Computed values

Q: What does SCAN+rVV10 give for C4TaZr3 in Cmmm?
A: The calculated band gap is 0.0 eV.

Task: estimate the PBEsol result for K5CuSb2 in R-3m.
Answer: calculated smallest direct gap 0.998 eV